Computed values

With r2SCAN, we obtain for an In atom (bonded to 5 O at 2.08 to 2.18 Å) in non-crystalline In-Zn oxide of metal composition In:Zn = 5:1 (non-defective cell, melt-quench realization 6) (remark: such values missed their lab check, which had only other elements; a learned potential made the glass) a ¹¹⁵In NMR quadrupolar coupling parameter C_Q of 211 MHz and a quadrupolar asymmetry of 0.88. With HSE06 on r²SCAN geometries, we obtain for an In atom (bonded to 6 O; 3.07 Å from the defect) at interstitial H (charge -1; as H on metal; nearest metals Ga at 1.6 Å, In at 2.0 Å, In at 3.1 Å, In at 3.3 Å and In at 3.4 Å) in amorphous In-Ga-Zn-O (In:Ga:Zn = 4:1:1) (remark: such values missed their lab check, which had only other elements; a learned potential made the glass; usually not the lowest form at this charge; includes a lasting rearrangement of the glass) a ¹¹⁵In NMR quadrupolar coupling parameter C_Q of 168 MHz. Calculations on an In atom (bonded to 6 O; 2.61 Å from the defect) at interstitial H (charge +1; as a hydroxyl; nearest metals In at 2.6 Å, In at 2.6 Å, In at 2.6 Å, In at 2.7 Å and In at 2.8 Å) in amorphous In2O3 with HSE06 on r²SCAN geometries (remark: such values missed their lab check, which had only other elements; a learned potential made the glass) yield a ¹¹⁵In NMR quadrupolar coupling parameter C_Q of 165 MHz. Calculations on an In atom (bonded to 4 O; to 5 O without the defect; 1.98 Å from the defect) at an O vacancy (charge 0; the missing O was bonded to 3 In; nearest metals In at 1.6 Å, In at 2.0 Å, In at 2.4 Å, Zn at 3.1 Å and In at 3.5 Å) in non-crystalline In-Zn oxide of metal composition In:Zn = 2:1 with LAK on r²SCAN geometries (remark: such values missed their lab check, which had only other elements; a learned potential made the glass) yield a ¹¹⁵In NMR quadrupolar coupling parameter C_Q of 135 MHz. With HSE06 on r²SCAN geometries, we obtain for an In atom (bonded to 5 O and 1 H; to 5 O without the defect; 2.16 Å from the defect) at interstitial H (charge -1; as H on metal; nearest metals In at 1.9 Å, Zn at 2.0 Å, In at 2.2 Å, In at 3.0 Å and In at 3.4 Å) in non-crystalline In-Zn oxide of metal composition In:Zn = 1:1 (remark: such values missed their lab check, which had only other elements; a learned potential made the glass; usually not the lowest form at this charge; includes a lasting rearrangement of the glass) a ¹¹⁵In NMR quadrupolar coupling parameter C_Q of -198 MHz. With LAK on r²SCAN geometries, we obtain for an In atom (bonded to 5 O; 3.85 Å from the defect) at an O vacancy (charge 0; the missing O was bonded to 1 In and 2 Zn; nearest metals Zn at 1.6 Å, Zn at 1.6 Å, In at 2.1 Å, Zn at 2.8 Å and In at 3.0 Å) in amorphous In-Ga-Zn-O (In:Ga:Zn = 1:1:2) (remark: such values missed their lab check, which had only other elements; a learned potential made the glass; the sign means little, as η is near 1) a ¹¹⁵In NMR quadrupolar coupling parameter C_Q of -160 MHz. Calculations on an In atom (with a share of the trapped electrons; neighbours O at 2.11, 2.13, 2.26, 2.42 and 2.47 Å; nearest metal In at 2.79 Å; 2.28 Å from the defect) at an O vacancy holding one H (charge -1; as H on metal; the missing O was bonded to 3 In and 1 Zn; nearest metals In at 1.8 Å, In at 2.1 Å, Zn at 2.2 Å, In at 2.3 Å and Ga at 3.2 Å) in amorphous In-Ga-Zn-O (In:Ga:Zn = 2:1:1) with LAK on r²SCAN geometries (remark: such values missed their lab check, which had only other elements; a learned potential made the glass; it may ionize in a larger cell; metals trap two of the electrons, and in HSE06 such forms are almost never as stable as charge +1) yield a ¹¹⁵In NMR quadrupolar coupling parameter C_Q of -351 MHz and a quadrupolar asymmetry of 0.78. With LAK on r²SCAN geometries, we obtain for an In atom (bonded to 6 O; 3.84 Å from the defect) at interstitial H (charge +1; as a hydroxyl; nearest metals In at 2.6 Å, Ga at 2.7 Å, In at 2.7 Å, In at 3.3 Å and In at 3.4 Å) in amorphous In-Ga-Zn-O (In:Ga:Zn = 10:1:1) (remark: such values missed their lab check, which had only other elements; a learned potential made the glass; includes a lasting rearrangement of the glass) a ¹¹⁵In NMR quadrupolar coupling parameter C_Q of -204 MHz. With LAK on r²SCAN geometries, we obtain for an In atom (bonded to 5 O; 3.00 Å from the defect) at an O vacancy (charge +2; the missing O was bonded to 1 In, 1 Ga and 1 Zn; nearest metals Zn at 2.3 Å, In at 2.4 Å, Ga at 2.6 Å, In at 3.0 Å and In at 3.2 Å) in amorphous In-Ga-Zn-O (In:Ga:Zn = 2:3:1) (remark: such values missed their lab check, which had only other elements; a learned potential made the glass; includes a lasting rearrangement of the glass; the sign means little, as η is near 1) a ¹¹⁵In NMR quadrupolar coupling parameter C_Q of 117 MHz. With HSE06 on r²SCAN geometries, we obtain for an In atom (bonded to 6 O; to 5 O without the defect; 3.04 Å from the defect) at an O vacancy (charge +2; the missing O was bonded to 2 Ga and 1 Zn; nearest metals Zn at 2.0 Å, Ga at 2.3 Å, Ga at 2.6 Å, In at 3.0 Å and Ga at 3.7 Å) in amorphous In-Ga-Zn-O (In:Ga:Zn = 1:4:1) (remark: such values missed their lab check, which had only other elements; a learned potential made the glass; includes a lasting rearrangement of the glass) a ¹¹⁵In NMR quadrupolar coupling parameter C_Q of -364 MHz. With LAK on r²SCAN geometries, we obtain for an In atom (bonded to 4 O; 3.95 Å from the defect) at an O vacancy (charge +2; the missing O was bonded to 3 In and 1 Ga; nearest metals In at 2.2 Å, In at 2.3 Å, In at 2.5 Å, Ga at 2.6 Å and Ga at 3.1 Å) in amorphous In-Ga-Zn-O (In:Ga:Zn = 2:1:3) (remark: such values missed their lab check, which had only other elements; a learned potential made the glass) a ¹¹⁵In NMR quadrupolar coupling parameter C_Q of 269 MHz. With r2SCAN, we obtain for an In atom (bonded to 6 O; 2.46 Å from the defect) at an O vacancy holding two H (charge +2; as one H on metal and a hydroxyl; the missing O was bonded to 1 In and 2 Ga; nearest metals Ga at 2.0 Å, Ga at 2.1 Å, In at 2.4 Å, In at 3.0 Å and Ga at 3.7 Å) in non-crystalline In-Ga oxide of metal composition In:Ga = 2:1 (remark: such values missed their lab check, which had only other elements; a learned potential made the glass) a ¹¹⁵In NMR quadrupolar coupling parameter C_Q of -222 MHz and a quadrupolar asymmetry of 0.58.